Computed values

r²SCAN+rVV10 gives polar orthorhombic (Pca21) ZrO2 with Mg on 3.12% of the cation sites and compensating vacancies on 1.56% of the O sites (clamped to the polar phase's (111) plane at 0% biaxial strain, in its own lowest orientation, one quasi-random Zr31MgO63 cell) (remark: not checked against measurements) a calculated band gap (counting any defect levels) of 4.00 eV.
HSE06 on r²SCAN+rVV10 geometries gives polar orthorhombic (Pca21) ZrO2 with Ce on 6.25% of the cation sites ((111) film at -2% biaxial strain, one quasi-random Zr30Ce2O64 cell, uniform polarization reversal with the polar and spacer layers swapping roles) a calculated band gap (at the transition state) of 4.16 eV.